First-principles data

We ran GGA-PBEsol on ordered LiCl0.75Br0.25 [C2/m, monoclinic] (-1.5% biaxial strain in the (001) plane) and found that its energy relative to the unstrained cell is 1.891 meV/atom and its mean in-plane stress, positive in tension is -1.119 GPa.

When h-BN [P6_3/mmc, hexagonal] (+2% biaxial strain in the (0001) plane) is calculated with GFN1-xTB (tight binding), the energy relative to the unstrained cell is 23.41 meV/atom and the mean in-plane stress, positive in tension is 19.54 GPa.

When δ-GaSe [P6_3mc, hexagonal] (-1.2% biaxial strain in the (0001) plane) is calculated with r2SCAN+D3(BJ)-ATM, the energy relative to the unstrained cell is 2.843 meV/atom and the mean in-plane stress, positive in tension is -1.568 GPa.

When ordered Sn0.2Si0.8C [P3m1, trigonal] (+1.6% biaxial strain in the (0001) plane, other dimensions held) is calculated with PET-OMAD-S (machine-learned potential), the energy relative to the unstrained cell is 8.599 meV/atom and the mean in-plane stress, positive in tension is 7.364 GPa.

We ran GGA-PBE on H2YGaO4 [Pm, monoclinic] (-1% biaxial strain in the (001) plane) and found that its energy relative to the unstrained cell is 1.386 meV/atom and its mean in-plane stress, positive in tension is -1.975 GPa.

We ran PET-MAD-S 1.6 (machine-learned potential) on ordered Hf0.25Zr0.5Ti0.25O2 [Pm, monoclinic] (+3.6% uniaxial strain along [100], other dimensions held) and found that its energy relative to the unstrained cell is 9.639 meV/atom and its uniaxial stress, positive in tension is 4.814 GPa.

We ran SevenNet-0 (machine-learned potential) on Sr2CaO3 [P-3m1] (-2.4% biaxial strain in the (0001) plane) and found that its energy relative to the unstrained cell is 10.63 meV/atom and its mean in-plane stress, positive in tension is -4.401 GPa.

When Ta2O5 [Cmmm] (+3% shear strain between [010] and [100]) is calculated with PET-OMat-S+D3(BJ) (machine-learned potential), the energy relative to the unstrained cell is 0.514 meV/atom and the shear stress is 0.378 GPa.

When WP2 [Cmc2_1, orthorhombic] (-1% biaxial strain in the (100) plane) is calculated with CHGNet 0.3.0 (machine-learned potential), the energy relative to the unstrained cell is 1.417 meV/atom and the mean in-plane stress, positive in tension is -1.364 GPa.

When cinnabar-phase CdTe (+1.5% biaxial strain in the (0001) plane) is calculated with Stillinger-Weber (force field), the energy relative to the unstrained cell is 1.685 meV/atom and the mean in-plane stress, positive in tension is 0.545 GPa.

When Sr2TiSnO6 [I4/m, tetragonal] (+1.2% biaxial strain in the (001) plane) is calculated with MACE-MPA-0 (machine-learned potential), the energy relative to the unstrained cell is 3.073 meV/atom and the mean in-plane stress, positive in tension is 3.120 GPa.

We ran PET-OMAD-S (machine-learned potential) on Hg3STe2 [P3m1, trigonal] (+1.5% uniaxial strain along [0001]) and found that its energy relative to the unstrained cell is 1.269 meV/atom and its uniaxial stress, positive in tension is 0.853 GPa.